Computed values

LDA predicts that BaCaNH [P63mc] has a m_h* (harmonic average over directions) of 1.804 m₀.
HSEsol gives tetragonal MgPt4PdSb [P4/mmm, no. 123] (+0.75% (001) biaxial strain) a computed band gap of 0.00 eV.